Computed values

PET-OMat-S+D3(BJ) (machine-learned potential) run on trigonal AlGa5N6 (P3m1, #156) finished: volume = 11.3 Å³ per atom
DFT (PBEsol) run on LaOBiS2, free-standing 2D crystal, +1% in-plane biaxial strain finished: calculated minimum vertical band gap = 0.837 eV
PET-OMAD-S (machine-learned potential) run on AlB2-type TaB2 (P6/mmm) finished: formation energy from the elements = -0.72 eV atom⁻¹ [experimental value: formation enthalpy = -50.2 kcal/mol]
DFT-LDA run on InGa5N6 (Cm) finished: directional harmonic mean hole mass ⟨1/mh*⟩⁻¹ = 0.458 m0